DFT results

Compound	Space group	Case	measured	Method	Remark	Result
La₄SSe₅	Immm	-	-	AM05	-	calculated smallest direct gap 0.618 eV
Sr₂TeSe₂	I4/mmm	-	-	HSE	-	calculated smallest direct gap 2.127 eV; median energy of the optical transitions 4.988 eV
NiAs-type MgS	-	-	-	HSE	-	calculated smallest direct gap 4.713 eV; energy relative to the P63mc structure 6.59 meV/atom
ZrAs₂O₆F₂	P-3m1	ε = +2.4% along [0001], all other strain components zero	-	HSE06+D3	-	calculated smallest direct gap 5.882 eV; energy relative to the unstrained cell -0.142 meV/atom; uniaxial stress, positive in tension 0.346 GPa
Ag₄Cd₂SnGeS₈	Pm	-	-	r²SCAN	-	calculated smallest direct gap 0.885 eV
CdSn2O3	P4mm	-	-	LDA	-	calculated smallest direct gap 0.759 eV
YLuH2O2S2	Pm	-	-	HSE	-	calculated smallest direct gap 4.313 eV; hole mass (harmonic mean over directions) 0.936 m_e; median energy of the optical transitions 8.142 eV
SeO₂	P1	-	-	HSE06+D3(BJ)	-	calculated smallest direct gap 4.799 eV
Mg2V2O7	P-1	-	-	HISS	-	calculated smallest direct gap 5.413 eV; hole mass (harmonic mean over directions) 2.988 m_e
I₂Br	C2	ε = +1% along [100], all other strain components zero	-	evGW0@r2SCAN	doubtful: the step to a band edge, which was taken from another method's bands, may not hold here	calculated smallest direct gap 3.084 eV
In2SbAsS6Se2	P1	-	-	HSE	-	calculated smallest direct gap 2.913 eV; hole mass (harmonic mean over directions) 1.066 m_e
Ca₂H₃Br	P-3m1	uniaxial strain ∥ [0001]: +0.8%	-	DSH	-	calculated smallest direct gap 3.495 eV
PbZrO₃ (lead zirconium oxide)	Amm2	uniaxial strain ∥ [001]: -0.75%	-	AK13	-	calculated smallest direct gap 4.124 eV
Kr	Fm-3m	at 2 GPa	Kr (solid, Fm-3m) at ambient pressure: band gap 11.7 eV	r²SCAN	-	calculated smallest direct gap 8.199 eV
γ-Si₃N₄	-	-	band gap 4.8 eV (c (cubic))	HSE	-	calculated smallest direct gap 4.844 eV; median energy of the optical transitions 12.20 eV
CdBeSeTe	R3m	-	-	PBE0	-	calculated smallest direct gap 1.934 eV